r2SCAN+rVV10 with HSE06 band edges predicts that the cubic TiCoSb(110)/orthorhombic LaScO₃(001) heterojunction has a valence band discontinuity ΔEv (positive if higher in the film) of 3.19 eV and a conduction band discontinuity ΔEc (positive if higher in the film) of -1.25 eV.